{"formula": "indium(III) arsenide (InAs)", "sg": "No. 216", "case": "(111)[11-2] shear at a constant hydrostatic pressure of 4 GPa, other stress components relaxed, stress and strain relative to the hydrostatic state", "xc": "r2SCAN meta-GGA", "separation of the indium–arsenic neighbours most extended by the load when sheared to 38.5% strain [angstrom]": 2.651}